| Crystal | Theory | Remark | Result |
|---|---|---|---|
| the reaction CH3NHC* → CH2NHC* + H* on Ru(10-11) | optB88-vdW//rev-vdW-DF2 | the same calculation in rev-vdW-DF2 missed its lab check | activation barrier from the adsorbed reactant 0.87 eV |
| elementary step BHF2* + * → BF2* + H* on Mo(110) | rev-vdW-DF2 | this method missed its lab check | activation barrier from the adsorbed reactant 0.19 eV; energy of the transition state relative to the gas-phase reactant -0.97 eV |